Simulation summary

At the transition-state theory on rev-vdW-DF2//r²SCAN+rVV10 level, the reaction HfCp(NMe2)3 → C11H22HfN3* + H* (by C-H scission; HfCp(NMe2)3 = (cyclopentadienyl)tris(dimethylamido)hafnium) at a full inhibitor layer of hexafluoroacetylacetone (enol) (bound by Hhfac → C5HO2F6* + ½ H2; 2.5 per nm²), less one molecule per cell, on clean Ru(0001) (A = 1.57 nm², P = 10 Pa) (remark: not checked against measurements; with estimated vibrations) shows a Arrhenius activation energy of the reaction from the adsorbed state (250 °C) of 0.88 eV, a log10 of the rate constant of the reaction from the adsorbed state in s⁻¹ (250 °C) of 4.7 and a log10 of the reaction probability per collision (250 °C) of 0.0.
At the r²SCAN ΔSCF level, an O atom (neighbours Zn at 1.84 Å (which has 3 O), Zn at 1.97 Å (5 O), In at 2.08 Å (5 O); 2.98 Å from the defect) at an O vacancy holding one H (charge +1; as H on metal; the missing O was bonded to 2 In, 1 Ga and 1 Zn; nearest metals Ga at 1.7 Å, In at 2.4 Å, Zn at 2.6 Å, In at 2.8 Å and Zn at 3.2 Å) in InGaZnO₄ in the amorphous state (remark: not checked against measurements; a learned potential made the glass; without the cell's charged background, about 0.2 eV higher per unit of positive charge) shows a core-level O 1s binding-energy shift (relative to its element's mean in the defect-free film) of -0.36 eV.
According to r2SCAN, an O atom (bonded to 1 In and 3 Zn at 1.91 to 2.18 Å) in amorphous 1:1:4 indium-gallium-zinc oxide (pristine, quenched model 3) (remark: such values missed their lab check; a learned potential made the glass) has a quadrupole coupling C_Q of ¹⁷O of 2.04 MHz and a field-gradient asymmetry η of 0.51.
At the optB88-vdW//r²SCAN+rVV10 level, the reaction HfCl4 → HfCl3* + Cl* at a full inhibitor layer of (dimethylamino)dimethyl(octyl)silane (bound by SiMe2(nOct)(NMe2) → SiC11H26N* + CH3*; 1.3 per nm²) on clean W(110) (1.48 nm² of surface per supercell) (remark: not checked against measurements; from a constrained structure, not a true saddle; the top may be a constrained point on the way into the layer) shows a transition-state energy (relative to the separated reactants) of -0.16 eV and a shift of the transition-state energy by the inhibitor (inhibited less uninhibited surface, each at its best site) of 2.29 eV.
According to r²SCAN+rVV10, an N atom (in C2H11AlHfN3; bonded to 2 H and Hf; accepting an H bond from N) of the adsorbed product of the step Hf-N-H* + AlMe3 → Hf-N-AlMe2* + CH4 (earlier: HfCl4 binds at N-H and loses Cl as HCl, then NH3 replaces the grafted group's Cl with NH2, releasing HCl (three times)) on (0001)-oriented β-Si₃N₄ with surface concentrations of 6.0 × 10¹⁴ NH₂/cm² and 6.0 × 10¹⁴ NH/cm² (coverage = 0.67/nm2) (remark: the product may have lower forms) has a shortest bond length N-H of 1.01 Å, a longest bond length N-H of 1.02 Å, a bond length N-Hf of 2.16 Å, a hydrogen-bond length from H to its acceptor (accepted from N) of 2.03 Å and a height above the adsorbate-free surface's top heavy atom of 2.0 Å.
At the RPBE on rescaled r²SCAN geometries level, a freestanding 0.63-nm-thick (110)-oriented thin film of RuAl (space group Pm3̄m, #221) (3 layers of atoms, upper face decorated with ordered chlorine adatoms at an areal density of 7.9 nm⁻²) (remark: functionals differ widely on its moments) shows a largest atomic magnetic moment of 0.00 μB.
At the DLPNO-CCSD(T)/CBS//B3LYP-D4 plus ωB97M-V/SMD solvation level, the aqueous cleavage of the Si-O bond of Si(OH)3-OCH3 (a cluster model of deposited SiO2) by water (microsolvated by 3 additional waters, in pure water, associative channel, not the lowest located) (remark: this method missed its lab check) shows a Gibbs energy barrier at 25 °C (largest rise from the reactants or any minimum reached first) of 98.4 kJ/mol.
According to r²SCAN+rVV10, SiHCl₃ on the Si(100)-(2×1):H surface, one H on every dimer atom (molecular adsorbate, areal density 0.85 nm⁻²) has a shortest nonbonded distance from adsorbate Si to surface H of 2.95 Å, a largest change in Si-Cl bond length on adsorption of 0.004 Å and a largest change in Si-H bond length on adsorption of 0.003 Å.
According to ωB97X-D3(BJ), gaseous Ge(O)H2 (name: dihydridooxogermanium) has a harmonic wavenumber (mode 1 of 6 in ascending order) of 593 cm-1, a harmonic wavenumber (mode 2 of 6 in ascending order) of 622 cm-1, a harmonic wavenumber (mode 3 of 6 in ascending order) of 899 cm-1, a harmonic wavenumber (mode 4 of 6 in ascending order) of 1016 cm-1, a harmonic wavenumber (mode 5 of 6 in ascending order) of 2167 cm-1 and a harmonic wavenumber (mode 6 of 6 in ascending order) of 2174 cm-1.
At the PBE0-D3(BJ)/SMD//B3LYP-D4 level, HF₂⁻ attack on a Ge(OH)₂F-OGe(OH)₃ cluster representing GeO₂ with Ge–O bond rupture in aqueous medium (microsolvated by 3 extra waters, 1 mol/L etchant, associative route) (remark: this method missed its lab check) shows a Gibbs energy of the fourth transition state relative to the separated reactants (Ge-O breaks, 25 °C) of 2.8 kJ/mol and a Gibbs energy of the product complex relative to the separated reactants (25 °C) of -26.9 kJ/mol.
According to r2SCAN, an ordinary Si-Si bond close to the interface of SiO₂ with Si₀.₅Ge₀.₅(001) coherently strained to Si (1.6 Å into the Si0.5Ge0.5 from interface 1, total charge 0, reaction: Si-Si + HF → Si-F + H-Si) (remark: one path at one site in one model; the products have a lower arrangement; not checked against measurements) has an energy of the final state relative to the neutral site alone and HF in the gas of -0.13 eV.
At the PBEsol level, a 4-atom Ta cluster on bare monoclinic HfO2(-111) (lowest form found, unreacted with the surface) (remark: the same calculation in r2SCAN+rVV10 missed its lab check; rests on an intact structure that is metastable against reacting with the surface) shows a binding energy per atom against isolated adatoms (positive if bound) of 2.41 eV, an energy to detach one atom as an isolated adatom of 2.97 eV and an energy to split into adsorbed clusters of 2 and 2 atoms of 4.23 eV.
At the r2SCAN level, an In atom (bonded to 6 O; to 5 O without the defect; 3.76 Å from the defect) at interstitial H (charge -1; as a hydroxyl; nearest metals In at 2.6 Å, In at 2.6 Å, In at 2.8 Å, In at 2.9 Å and In at 3.0 Å) in amorphous In-Ga-Zn oxide (In:Ga:Zn = 10:1:1) (remark: not checked against measurements; a learned potential made the glass; it may ionize in a larger cell; metals trap two of the electrons, and in HSE06 such forms are almost never as stable as charge +1; includes a lasting rearrangement of the glass; without the cell's charged background, about 0.2 eV higher per unit of positive charge; with the core hole its sign may differ) shows an initial-state In 1s binding-energy shift (relative to its element's mean in the defect-free film) of -0.27 eV and an initial-state In 1s binding-energy shift (relative to the same atom without the defect) of -0.29 eV.
At the r2SCAN level, an O atom (bonded to 2 In and 2 Ga; 2.50 Å from the defect) at interstitial H (charge -1; as H on metal; nearest metals Ga at 1.7 Å, In at 2.3 Å, Ga at 2.5 Å, In at 2.8 Å and In at 3.1 Å) in amorphous oxide of In and Ga in the atomic ratio 1:5 (remark: not checked against measurements; a learned potential made the glass; usually not the lowest form at this charge; without the cell's charged background, about 0.2 eV higher per unit of positive charge; with the core hole its sign may differ) shows an initial-state O 1s binding-energy shift (relative to its element's mean in the defect-free film) of -0.49 eV and an initial-state O 1s binding-energy shift (relative to the same atom without the defect) of -0.05 eV.
According to r²SCAN on r²SCAN+rVV10 geometries, a C atom (in C7H11NZr; bonded to H, 2 C and Zr; one of 5 alike) of the adsorbed product of the step O-Zr(C5H5)(NMe2)2* + H → O-Zr(C5H5)(NMe2)* + HNMe2 (earlier: ZrCp(NMe2)3 binds at O-H and loses NMe2 as HNMe2) on α-cristobalite SiO₂(101) with 4.9 Q³ silanols/nm² (coverage = 0.61/nm2) (remark: the product may have lower forms) has a Bader charge of C (ground state) of -0.18 e, a Bader charge of C (with the core hole, counting its charge) of -1.27 e, an adsorbate's gain of Bader electrons with the core hole (which overstates the charge transfer) of 0.14 and a range of the initial-state C 1s shifts over the like atoms (highest less lowest) of 0.17 eV.
At the RPBE at r²SCAN's lattice level, phosphorus incorporated on the nitrogen sublattice adjacent to iron incorporated on the gallium sublattice in α-GaN (+1 charge state, C_3v configuration) shows a bond length P-Fe (at the defect) of 2.129 Å.
At the PBEsol level, perovskite SrTiO3 with 1 Zr for Ti in 4 formula units ((001) film clamped to the lattice of LaNiO3, space group P4) (remark: not checked against measurements; for one orientation of the dopants) shows a lowest zone-center optical phonon (20-atom cell, no LO-TO splitting) of 100 cm-1 and a highest zone-center optical phonon (20-atom cell, no LO-TO splitting) of 850 cm-1.
According to r²SCAN+rVV10, coherently strained Pd on W(110) (3 ML coverage) has a work function of 5.21 eV, a shortest distance from the first layer to substrate W of 2.68 Å, a Bader charge per atom of the first layer of -0.29 e, a magnitude of the top layer's Hirshfeld spin moment per atom of 0.00 μB and a top layer's d-band centre relative to the Fermi level of -1.62 eV.
At the B2GP-PLYP-D3(BJ)//ωB97X-D3(BJ) level, gaseous NiCl2(OH2)⁺ (doublet, cation of: aquadichloronickel) shows an electronic energy of the quartet relative to the doublet of 0.18 eV.
At the r²SCAN+rVV10 level, a freestanding corundum-type Al₂O₃ (α phase, R3̄c) nanosheet with (011̄2) faces and a thickness of 8 cation layers (indices based on a 4.8 × 4.8 × 13.0 Å unit cell, +2% in-plane biaxial strain, no adsorbates) (remark: this method missed its lab check) shows a change from the bulk in the spacing between cation layers 1 and 2 (counted from the surface, mean of both faces) of -10.1 %, a change from the bulk in the spacing between cation layers 2 and 3 (counted from the surface, mean of both faces) of 3.2 %, a change from the bulk in the spacing between cation layers 3 and 4 (counted from the surface, mean of both faces) of -1.3 % and a change from the bulk in the spacing between cation layers 4 and 5 (counted from the surface, mean of both faces) of 0.3 %.
At the r²SCAN+rVV10 level, the reaction Si(nPr)Cl3 → SiC3H7Cl2* + Cl* (Si(nPr)Cl3 = trichloro(propyl)silane) on clean TiN(100) surface (1.16 nm² of surface per supercell) (remark: this method missed its lab check on barriers; its electronic state is in doubt) shows an activation barrier (from the adsorbed state) of 1.36 eV and a transition-state energy (relative to the separated reactants) of -0.55 eV.
According to PBEsol on r²SCAN+rVV10 geometries, a free-standing (001) film of 6 cation layers cut from tetragonal (P42/nmc) ZrO2 (indexed on a 3.6 × 3.6 × 5.2 Å cell, with 2 × (O added as a peroxide) on each face per 26 Å² cell) (remark: not checked against measurements) has a surface energy (mean of both faces, relative to the crystal and free O2 at 0 K) of 1.63 J/m², an energy relative to the bulk monoclinic (P21/c) phase and free O2 at 0 K of 515.8 meV per cation, an energy of the crystal that it was cut from relative to the bulk monoclinic (P21/c) phase of 78.7 meV per cation, an energy change from the bare film (per O added as a peroxide, taking up O2, negative if favorable) of 0.219 eV and a magnitude of the difference between its faces' vacuum levels of 0.00 eV.
According to r²SCAN+rVV10, isolated Rh atom on substrate-free 1T-SnS₂ single layer with a cross-layer S vacancy pair on nearest-neighbour top and bottom sites (adsorbed state, relaxed) (remark: this method missed its lab check) has a distance from the sheet's mid-plane of 0.80 Å.
At the LDA level, polar orthorhombic (Pca21) Hf0.5Zr0.5O2 with Ca on 3.12% of the cation sites and compensating vacancies on 1.56% of the O sites ((111) film at -1% biaxial strain, one quasi-random Zr16Hf15CaO63 cell, single domain, axis 1 the long one and 3 along the polarization as counted from fluorite) (remark: not checked against measurements) shows an elastic constant C11 of 417 GPa, an elastic constant C22 of 399 GPa, an elastic constant C33 of 385 GPa, an elastic constant C23 of 139 GPa, an elastic constant C13 of 145 GPa and an elastic constant C12 of 178 GPa.